Computed values

Task: estimate the r2SCAN+rVV10 result for the reaction O-MoCl4* + iPrOH → O-MoCl3(OiPr)* + HCl (co-reactant's ligand exchange; following O-H* + MoCl5 → O-MoCl4* + HCl; the grafted Mo is bonded to one O of the surface) on α-cristobalite SiO2(101) with 4.9 single silanols per nm² (1.63 nm² cell).
Answer: lower bound on the transition state's imaginary frequency 124 cm-1

Task: estimate the r2SCAN+rVV10 result for the reaction Si3H8(g) + H* → SiH3* + Si2H6(g) (exchange with a surface group; the molecule's Si atom gives one of its own H atoms to the leaving group, and takes the surface's) at a surface Si atom on H-passivated Si(001)-(2×1) with +1.5% biaxial in-plane strain (2.44 nm² cell) (remark: the saddle covers only part of the step).
Answer: lower bound on the transition state's imaginary frequency 60 cm-1